Calculated properties

Crystal & Symmetry & Case & Functional & Result \\
\hline
BaMg$_6$Ag$_3$Au & P-6m2 & - & GGA-PBEsol & near-Fermi-level density of states (DOS, window half-width ≈ 0.4 eV) 0.529 states/eV per atom; ΔH$_{mix}$ relative to BaMg$_6$Ag$_4$ (P-6m2) and BaMg$_6$Au$_4$ (P-6m2) -14.67 meV atom⁻¹ \\
MnCo$_2$CuN & P2/m & substitutional Zn impurity at the Cu site ($\mathrm{Zn_{Cu}}$), substituted fraction x = 1/6 & r²SCAN & near-Fermi-level density of states (DOS, window half-width ≈ 0.4 eV) 0.541 states/eV per atom; spin polarization near the Fermi level -51.99 %; cell spin magnetic moment 38.86 μB; max. atomic spin moment m$_s$ 3.243 μB \\
Sc$_3$RhNi$_2$Si$_2$Ge & Pm & - & r²SCAN & near-Fermi-level density of states (DOS, window half-width ≈ 0.4 eV) 0.478 states/eV per atom; ΔH$_{mix}$ relative to Sc$_3$RhNi$_2$Ge$_3$ (Amm2) and Sc$_3$RhNi$_2$Si$_3$ (Amm2) -11.92 meV atom⁻¹ \\
PtPd$_8$As$_2$ & P-1 & - & SOGGA & near-Fermi-level density of states (DOS, window half-width ≈ 0.4 eV) 0.713 states/eV per atom \\
Ti$_6$Ru$_7$Al$_{16}$ & Fm-3m & neutral vacancy on the Ti sublattice ($\mathrm{V_{Ti}}$), simulation box of 29 atoms & rev-vdW-DF2 & near-Fermi-level density of states (DOS, window half-width ≈ 0.4 eV) 0.626 states/eV per atom \\
TiAgCuAl & F-43m & - & LDA & near-Fermi-level density of states (DOS, window half-width ≈ 0.4 eV) 0.613 states/eV per atom \\
K2LaRuO6 & Fm-3m & Rb substituting for K, 1 in 6 & BLYP & near-Fermi-level density of states (DOS, window half-width ≈ 0.4 eV) 0.494 states/eV per atom \\
Cr$_2$MoVN$_4$ & P-6m2 & - & HSE & near-Fermi-level density of states (DOS, window half-width ≈ 0.4 eV) 0.316 states/eV per atom \\